According to PBE0-D3(BJ)//ωB97X-D3(BJ), the gas-phase ion-pair formation e⁻ + SiHMeCl → SiMeCl⁺ + H⁻ + e⁻ (remark: not checked against measurements) has a thermochemical onset at 0 K of 10.32 eV. At the harmonic transition-state theory on optB88-vdW//rev-vdW-DF2 level, the elementary step Co(CO)(NO)* + * → Co(NO)* + CO* on Si-terminated CoSi2(111) (remark: the same calculation in rev-vdW-DF2 missed its lab check on barriers; no saddle, as the path falls straight to the products) shows a log10 of the forward rate constant in s⁻¹ at 200 °C of 5.2, a log10 of the forward rate constant in s⁻¹ at 300 °C of 6.7, a log10 of the forward rate constant in s⁻¹ at 400 °C of 7.8 and a log10 of the reverse reaction rate per site in s⁻¹ at unit coverages and 300 °C of 1.0.